formula & space group & method & E_onset (direct absorption, α = 1/μm) [eV] & theoretical E_onset − Eg [eV] & E_onset (direct absorption, α = 10/μm) [eV] & linear absorption coefficient (direct transitions, 589 nm) [per μm] & η_max of an ideal 0.5 μm thick solar cell (direct transitions only) [%] \\
\hline
C₈H₆O₅Zn & #29 & r²SCAN+rVV10 shifted to the HSE06 gap & 4.66 & 0.00 & 4.77 & 0.00 & 0.0 \\